DFT results

Crystal; Symmetry; Case; Theory; Remark; Result; lab value
AlGaAs2; Cm, No. 8; -; r2SCAN meta-GGA; -; calculated minimum direct energy gap 1.437 eV; -
Ta2Zn2CoO8; C2/c, No. 15; -; PBE+U; -; calculated Eg sampled on the k-grid (possibly larger than the full-zone gap, set to 0 when less than 0.1 eV) 2.95 eV; -
HfMoN2; P-3m1; P-3m1 order with 25% unlike pairs; GGA-PBEsol; -; "electronic density of states near the Fermi level (within about 0.4 eV) 0.361 states/eV per atom; relative energy E_rel (reference: P3m1 ordering) -12.96 meV atom⁻¹"; -
Zr2CN; R-3m, No. 166; -; GGA-PBE; -; formation energy from the elements -1.39 eV per atom; -
AlGa2Sb3; I-4m2, No. 119; -; GW (G0W0@PBEsol); -; calculated energy gap 1.04 eV; -
NbTiSe4; Cmmm, No. 65; -; GGA-PBE; -; formation energy from the elements -0.82 eV per atom; -
Al4P3As; I-42m; +0.5% biaxial strain in the (001) plane; MACE-MPA-0 (machine-learned potential); -; mean atomic volume 21.4 Å³/atom; -
AlScYN3; Imm2, No. 44; -; GGA-PBE; -; mean atomic volume 11.8 Å³/atom; -
AgCo; R-3m, No. 166; -; GGA-PBEsol; -; "electronic density of states near the Fermi level (within about 0.2 eV) 1.134 states/eV per atom; average band velocity magnitude at EF 3.230 10⁵ m/s; spin polarization near EF -73.95 %; maximum local spin moment 1.747 Bohr magnetons"; -
FeCa2SbO6; P2_1/m, No. 11; -; GGA-PBE; not the ground state; "a 5.507 Å; length of lattice vector b 7.769 Å; lattice parameter c 5.666 Å; density ρ 4.847 g/cm3; mean nearest-neighbour (NN) spacing 2.071 Å; conventional unit-cell parameter β 90.35 degrees"; -
laurite (RuS2); -; +1.5% biaxial strain in (001), no Poisson relaxation; r2SCAN meta-GGA; -; "mean nearest-neighbour (NN) spacing 2.257 Å; shortest S nearest-neighbour distance 2.201 Å; distance from S to its farthest first-shell neighbor 2.392 Å"; -
H2CdO2; P-3m1, No. 164; [0001] axis strained by -1.5%, remaining dimensions unchanged; r2SCAN+D3(BJ)-ATM; -; "ΔE vs. the undeformed cell 0.423 meV atom⁻¹; σ (uniaxial, tension positive) -0.945 GPa"; -
10H-SiC; P3m1, No. 156; -; GGA-PBE; -; calculated energy gap 2.25 eV; SiC (4H, P63mc): band gap 3.26 eV (indirect)
TiYLa2O6; P3m1, No. 156; -; SevenNet-l3i5 (machine-learned potential); -; formation energy from the elements -3.16 eV per atom; -
Sn2InKO6; P4/mmm, No. 123; -; GGA-PBEsol; -; mean atomic volume 13.1 Å³/atom; -
GaIn3O6; R3, No. 146; +2.4% biaxial strain in (0001), no Poisson relaxation; GGA-PBE; -; calculated minimum direct energy gap 0.959 eV; -
W3Zr2NbN6; P3m1, No. 156; -; MACE-MPA-0 (machine-learned potential); -; stiffness matrix element C44 96.10 GPa; -
SnHfO4; Cmmm, No. 65; [010] axis strained uniaxially by -1%; DFT-LDA; -; mean atomic volume 12.1 Å³/atom; -
NbTaO5; Pmm2, No. 25; -; r2SCAN meta-GGA; -; calculated energy gap 2.01 eV; -
NbP; I4_1md, No. 109; -; PET-OMAD-S (machine-learned potential); -; softest optical mode frequency at q = 0 (negative if unstable) 170.8 1/cm; -
gamma-TiCu; P4/nmm; +1.5% biaxial strain in the (110) plane; GGA-PBEsol; -; "a 3.083 Å; lattice parameter c 5.931 Å; density ρ 6.567 g/cm3; mean nearest-neighbour (NN) spacing 2.555 Å; shortest Ti nearest-neighbour distance 2.600 Å; distance from Ti to its farthest first-shell neighbor 3.177 Å"; "unstrained TiCu (B11, P4/nmm): a = 3.12, c = 5.92 Å; unstrained TiCu (amorphous): density 6.25 g/cm³"
hexagonal La2O3; P-3m1; -1.5% uniaxial strain along [1-100]; DFT-LDA; -; "ΔE vs. the undeformed cell 1.237 meV atom⁻¹; σ (uniaxial, tension positive) -1.676 GPa"; -
Li6S2HI; C2, No. 5; -; GGA-PBEsol; -; softest optical mode frequency at q = 0 (negative if unstable) 36.19 1/cm; -
10H-ZnS; -; +1% equibiaxial strain in (10-10); GGA-PBE; -; "ΔE vs. the undeformed cell 1.602 meV atom⁻¹; mean in-plane stress (negative in compression) 1.271 GPa"; -
SiSn; Pm-3m, No. 221; under 2 GPa pressure; DFT-LDA; -; "electronic density of states near the Fermi level (within about 0.2 eV) 0.514 states/eV per atom; average band velocity magnitude at EF 14.91 10⁵ m/s"; -
Ga4N3As; Pmm2, No. 25; -; GGA-PBEsol; -; calculated energy gap 0.00 eV; -
ScSbSTe2; Cm; -; GGA-PBEsol; -; mean atomic volume 27.6 Å³/atom; -
Mo2WTaSe8; Pmm2, No. 25; +2.25% equibiaxial strain in (010); GFN1-xTB (tight binding); -; mean atomic volume 19.9 Å³/atom; -
AuSbS2; P4mm, No. 99; [110] axis strained uniaxially by +1.2%; PBE+D3(BJ); -; mean atomic volume 21.6 Å³/atom; -
RuTaO4; P21/c; -; SevenNet-0 (machine-learned potential); -; mean atomic volume 10.5 Å³/atom; -
Co6TiLiC2; P4/mmm, No. 123; -; GGA-PBEsol; -; formation energy from the elements -0.15 eV per atom; -
NbZrBa2O6; P4/mmm, No. 123; -; SevenNet-l3i5 (machine-learned potential); -; "Hill shear modulus 76.30 GPa; Young's modulus (Voigt–Reuss–Hill average) 195.8 GPa; Poisson's ratio (Hill) 0.283; longitudinal wave velocity of the polycrystalline aggregate 6.385 km s⁻¹; transverse sound velocity vt of the polycrystalline aggregate 3.512 km s⁻¹; elastic-constant Debye temperature TD 473.7 K"; -